Simulation summary

At the PBE0-D3(BJ)/SMD//B3LYP-D4 level, the aqueous cleavage of the Ge-Si bond of GeHF2-SiH3 (a cluster model of SiGe) by water (3 further explicit waters, in pure water, associative path) (remark: this method missed its lab check) shows a ΔG(separated reactants → reactant complex) at 25 °C of 17.5 kJ mol⁻¹, a Gibbs free energy of the first transition state (Ge-O bond formation and H transfer) relative to the separated reactants at 25 °C of 64.8 kJ mol⁻¹, a Gibbs free energy of the intermediate (adduct) relative to the separated reactants at 25 °C of 29.0 kJ mol⁻¹, a relative Gibbs energy of TS2 (Ge-Si cleavage and H transfer, 25 °C, separated reactants = 0) of 157.6 kJ mol⁻¹ and a G_rel of the product complex (25 °C, reference: infinitely separated reactants) of 9.5 kJ mol⁻¹.

According to r²SCAN+rVV10, zb-AlN:Cr with Cr on 25% of cation sites (zero external stress, random alloy modelled by one Al36Cr12N48 SQS) (remark: an electronic state is unsure) has a mean net Bader charge of Al of 2.49 e, a mean net Bader charge of Cr of 1.53 e and a mean net Bader charge of N of -2.25 e.

According to r²SCAN, an O atom (bonded to 2 In and 1 Zn; 3.55 Å from the defect) at an O vacancy holding two H (charge 0; as two H on metals; the missing O was bonded to 2 In and 1 Zn; nearest metals In at 2.1 Å, In at 2.5 Å, Zn at 2.5 Å, Zn at 2.6 Å and Zn at 3.7 Å) in amorphous InGaZnO4 of low density (4.75 g/cm³) (remark: not checked against measurements; a learned potential made the glass; with the core hole its sign may differ) has an initial-state chemical shift of the O 1s binding energy from its mean in the defect-free film of -0.24 eV and an O 1s BE shift (initial state only, same atom, defective minus pristine) of 0.04 eV.

According to r²SCAN+rVV10, zinc-blende-type GaN alloyed with Si, with cation-site fractions of 6.25% Si and 2.08% compensating vacancies (zero external stress, random alloy modelled by one Ga44Si3N48 SQS) has a mean net Bader charge of Si of 3.14 e, a mean net Bader charge of Ga of 1.66 e and a mean net Bader charge of N of -1.72 e.

At the a mean-field microkinetic model on RPBE//rev-vdW-DF2 (worse than guessing on published processes) level, thermally activated (plasma-free) ALD of WSi2 on tetragonal WSi2(112) with Si termination, exposures in the order WCl6, SiH4, H2 (doses: 10 Pa for 2 s then 100 Pa for 10 s then 100 Pa for 10 s, with 5 s purges) (remark: this model missed its lab check; some by-products' volatility is assumed; saturation is unsure, as dense layers rebuild the surface; no growth of WSi2; that may be false, as this functional puts deposition too far uphill) shows a net Si growth per cycle at 200 °C of 0.00 atoms/nm², a net W growth per cycle at 200 °C of 0.00 atoms/nm², a net Si growth per cycle at 300 °C of -0.23 atoms/nm² and a net W growth per cycle at 300 °C of -0.11 atoms/nm².

According to HSE, a Si atom (bonded to 4 O at 1.60 to 1.65 Å; 4.8 Å from the defect's centre; 3.0 Å into the amorphous SiO2 from the interface) at interstitial H (charge +1; 4.8 Å into the amorphous SiO2 from the interface) in a stack of SiO2 on (001) silicon (model 3) (remark: one small model of the interface) has a ground-state intrinsic atomic orbital (IAO) charge on the silicon atom of 1.84 e.

At the PBE0-D3(BJ) on r²SCAN+rVV10 geometries level, the reaction Si-O + H2 → Si-H + H-O of one molecule with one Si-O bond in porous OSG (SiCOH) with CH3/Si = 2/3 (Si27C18O45H54 cell) (single site chosen for a low-energy transition state: bond length 1.62 Å, Si under attack with 3 O and 1 C neighbors, departing O with 2 Si neighbors and a bond angle of 136°) (remark: the same calculation in r2SCAN+rVV10 missed its lab check on reaction energies; the glass is a bond-switching model) shows an overall reaction energy from the free gas molecule and guest-free glass to the product (negative if downhill) of 1.16 eV.

According to RPBE on rescaled rev-vdW-DF2 geometries, one Hf-for-Si substitution 0.4 Å deep in NbSi2(10-12) with Si termination (remark: the same calculation in rev-vdW-DF2 missed its lab check on pure metals) has a substitutional energy of Hf at the Si site (μ_Hf and μ_Si from the pure solids) of 0.91 eV and an energy of the impurity at this site relative to the same kind of site 4.1 Å deep (negative means more stable here) of -0.60 eV.

At the CCSD(T)//PBE0-D3(BJ) level, the gas-phase reaction HfEt → Hf + Et (remark: not checked against measurements; spin-orbit coupling is treated only roughly) shows a bond dissociation enthalpy at 298 K of 227.7 kJ mol⁻¹.

According to PBEsol on HSE06 geometries, a N monovacancy in AlN (charge +2, spin 1/2, about C3v symmetry, nucleus: N with 4 Al at 1.83 to 1.92 Å, 1.83 Å from the atom with the most spin, mean of 6 alike) has an a_iso(¹⁴N) of 3.11 MHz, an axial part b of the ¹⁴N hyperfine interaction (A∥ = a_iso + 2b) of 0.96 MHz, a ¹⁴N quadrupole coupling constant e²qQ/h of 0.40 MHz and an atomic spin population (Voronoi partitioning) of 0.019 electrons.

According to PBEsol + Kubo-Greenwood, Al randomly substituted for Cu in Cu (space group Fm-3m) (12.0 defects per 100 lattice sites, static lattice, directionally averaged) (remark: not checked against measurements) has a ρ0 of 8.8 uOhm cm and a specific residual resistivity of the defects ρ0/c of 0.73 μΩ cm per % of sites.

According to PBE0-D3(BJ)//ωB97X-D3(BJ), the gas-phase dissociative electron attachment e⁻ + GeMe3I → GeMe3⁻ + I (remark: not checked against measurements) has a thermochemical threshold at 0 K of 2.10 eV.